Q: What does RPBE give for hexagonal SrCu (P6$_{3}$/mmc, no. 194) (compare: elements)?
A: The electronic band gap from the Hammer–Hansen–Nørskov (RPBE) functional is 0.00 eV.

Task: estimate the RPBE result for PtZnSi (F-43m) (compare: structure).
Answer: electronic band gap from the Hammer–Hansen–Nørskov (RPBE) functional 0.00 eV

Q: What does RPBE give for Na2Mg2Br3Cl3 (R3) (compare: mixture)?
A: The electronic band gap from the Hammer–Hansen–Nørskov (RPBE) functional is 3.68 eV.

Task: estimate the RPBE result for rhombohedral LuCu$_{3}$(BO$_{3}$)$_{2}$ (R-3, no. 148) (compare: mixture).
Answer: electronic band gap from the Hammer–Hansen–Nørskov (RPBE) functional 0.95 eV

Q: What does RPBE give for CsCl-type LiAg (Pm-3m) (compare: structure)?
A: The electronic band gap from the Hammer–Hansen–Nørskov (RPBE) functional is 0.00 eV.

Q: What does RPBE give for cubic AgAl (P2$_{1}$3, no. 198) (compare: mixture)?
A: The electronic band gap from the Hammer–Hansen–Nørskov (RPBE) functional is 0.00 eV.

Q: What does RPBE give for rhombohedral Ba$_{2}$Mg$_{17}$ (R-3m, no. 166) (compare: elements)?
A: The electronic band gap from the Hammer–Hansen–Nørskov (RPBE) functional is 0.00 eV.

Task: estimate the RPBE result for RhO(OH) (R3m) (compare: structure).
Answer: electronic band gap from the Hammer–Hansen–Nørskov (RPBE) functional 1.12 eV

Task: estimate the RPBE result for tetragonal CuGe$_{2}$P$_{2}$ (I4$_{1}$/amd, no. 141) (compare: mixture).
Answer: electronic band gap from the Hammer–Hansen–Nørskov (RPBE) functional 0.00 eV

Task: estimate the RPBE result for rhombohedral CaCu$_{4}$P$_{2}$ (R-3m, no. 166) (compare: structure).
Answer: electronic band gap from the Hammer–Hansen–Nørskov (RPBE) functional 0.00 eV